Q: What does PBEsol+U give for the copper indium scandium oxide Cu3In2ScO6 [P-3m1]?
A: The bulk modulus B is 133 GPa.

Task: estimate the LDA result for Sr2SbNbO6 [P4/mmm].
Answer: density of states within about 0.2 eV of the Fermi energy 0.176 states/eV per atom

Task: estimate the LDA result for WSeTe [P-6m2].
Answer: cell volume per atom 21.6 A^3/atom

Task: estimate the PBE+U result for Ca2FeSi2O7 [P-421m].
Answer: lattice parameter a 7.997 Å and lattice parameter c 5.060 Å

Q: What does revTPSS give for the hafnium tungsten vanadium silicide HfWV2Si4 [Pm]?
A: The density of states within about 0.2 eV of the Fermi energy is 0.735 states/eV per atom.

Task: estimate the GLLB-SC result for Ga2B2N3As [Pmm2] (at p = 6 GPa).
Answer: calculated Eg 2.15 eV

Q: What does rev-vdW-DF2 give for TiSnS4 [C2/m]?
A: The cell volume per atom is 21.1 A^3/atom.

Task: estimate the PET-OMat-S (machine-learned potential) result for WMoO6 [Fm-3m] (+1% uniaxial strain along [111], other dimensions held).
Answer: strain energy Es 1.329 meV per atom and stress along the uniaxial loading direction (positive for tension) 2.961 GPa

Q: What does r2SCAN give for ReO3-type WO3?
A: The bulk modulus B is 256 GPa.
When WO3 (P21/c) is measured, the bulk modulus is 27 GPa.

Q: What does r2SCAN give for GeHf2O6 [C222]?
A: The CBM effective mass is 0.60 mₑ.

Task: estimate the PBEsol result for the barium strontium hafnium oxide BaSrHf2O6 [Fm-3m] (remark: without LO-TO splitting).
Answer: top zone-centre optical mode 846 cm^-1

Q: What does PBEsol give for ZrLiPb2 [P4/nmm]?
A: The calculated Eg is 0.00 eV.

Q: What does PBE+D3(BJ) give for Ag2AuBi [F-43m] (remark: doubtful: it includes the strain energy of another functional's geometry)?
A: The E_f is 0.12 eV per atom.

Q: What does GFN1-xTB (tight binding) give for Mo2SSe3 [Pmn21] (-2.4% biaxial strain in the (001) plane) (remark: doubtful: it relaxed to a cell whose proportions differ from the given one's by over 8%)?
A: The cell volume per atom is 18.8 A^3/atom.

Q: What does PET-OMat-S+D3(BJ) (machine-learned potential) give for RbCuTiN2 [P-4m2] (-0.8% biaxial strain in the (110) plane)?
A: The strain energy Es is 1.200 meV per atom and the average of the two in-plane principal stresses (tension taken as positive) is -1.533 GPa.

Task: estimate the r2SCAN result for Ca2TiSnO6 [P4/mmm].
Answer: calculated minimum direct band gap 2.933 eV